Calculated properties

We ran r²SCAN+U on RbFePdF₆ [P312] and found that its ΔHf is -2.33 eV per atom.
We ran r²SCAN on Sc₆RuGe₂ [P6̄2m] and found that its ΔHf is -0.68 eV per atom.
When BiScO3 [R-3] is calculated with r²SCAN, the ΔHf is -2.48 eV per atom.
When BaSr₂Al₂Sn₂ [Immm] is calculated with r²SCAN, the ΔHf is -0.63 eV per atom.
We ran r²SCAN+rVV10 on Cs3Sc3NpSe8 [R-3m] and found that its ΔHf is -1.83 eV per atom.
We ran r²SCAN on KRuF₆ (potassium hexafluororuthenate(V)) [R3̄m] and found that its ΔHf is -2.38 eV per atom.
We ran r²SCAN+rVV10 on Na₃BaYb₂BiSb₂ [Amm2] and found that its ΔHf is -0.89 eV per atom.
We ran r²SCAN on Ti₂FeIr [Fm3̄m] and found that its ΔHf is -0.67 eV per atom.